Calculated properties

| formula | symmetry | case | functional | result |
|---|---|---|---|---|
| MnLaO$_4$ | P2$_1$/c | temperature: 600 K | r2SCAN+U | Λ$_{median}$ of heat-carrying phonons 6.0 nm; thermal-conductivity-weighted median phonon group velocity 2.3 km/s; median heat-carrier lifetime 2.0 ps |
| BiCoO(AsO4) | P-1 | - | r2SCAN+U | mean Bi on-site force constant 225 N/m; mean Co on-site force constant 157 N/m; mean As on-site force constant 755 N/m; mean O on-site force constant 233 N/m |